SrZn3Ga9 (No. 12)
functional: r2SCAN
remark: doubtful: it includes the strain energy of another functional's geometry
E_form: -0.07 eV per atom

CaAuAs, (11-20) surface slab, approximately 11 Å thick, indexed in the ordered unit cell, with P on the outermost As sites
functional: rev-vdW-DF2
workfunction: 4.09 eV

CaIr2Sn2 (No. 129), (110) surface plane, 4.4 Å thin film
functional: PET-MAD-S 1.6 (machine-learned potential)
γ_surf: 0.94 J/m2

Co2Pt, (110) film, about 7 Å thick ({100} on the underlying cubic axes), with Rh for the outermost Co
functional: PBEsol+SOC
computed electronic band gap: 0.00 eV

silver tetracyanoborate (No. 215)
functional: HSE06
computed largest spacing between adjacent energy levels near the Fermi level: 5.985 eV
computed ε(lowest unoccupied) − ε(highest occupied): 5.985 eV

Al2VO5 (No. 63), (001) surface plane, 14.3 Å thin film
functional: r2SCAN+D3(BJ)-ATM
near-Fermi-level density of states (DOS, window half-width ≈ 0.2 eV): 0.089 states/eV per atom
spin polarisation near the Fermi level: 100 %
largest local magnetic moment (spin contribution): 0.911 Bohr magnetons

Ti2WCu4Al (No. 11), (100) surface plane, 11.6 Å thin film
functional: HSE06
workfunction: 3.27 eV

orthorhombic copper zinc silicon sulfide, In atom occupying a Zn lattice site, 1 in every 4 substituted
functional: r2SCAN
net magnetic moment of the simulation cell (spin only): 1 Bohr magnetons
largest local magnetic moment (spin contribution): 0.248 Bohr magnetons

Cd5HgSe4Te2 (No. 8), neutral Te vacancy (next to 3 Cd and 1 Hg), 36-atom supercell
functional: HSE06
average outward relaxation of the first-neighbor shell around the defect: -0.238 Å
maximum atomic displacement in the host lattice: 1.782 Å

Fe3Pt5CoNi (No. 6)
functional: BEEF-vdW
near-Fermi-level density of states (DOS, window half-width ≈ 0.4 eV): 0.905 states/eV per atom
spin polarisation near the Fermi level: -52.64 %
largest local magnetic moment (spin contribution): 3.072 Bohr magnetons
E_mix (ref. Fe3Pt5Ni2 and Fe3Pt5Co2, both P2/m): 1.161 meV/atom

Cu2CdSiS2Te2 (No. 42), (110) surface plane, 5.8 Å thin film
functional: HSEsol
E_vac − E_CBM: 4.64 eV

CoNi2, (001) film, about 10 Å thick
functional: r2SCAN
workfunction: 4.68 eV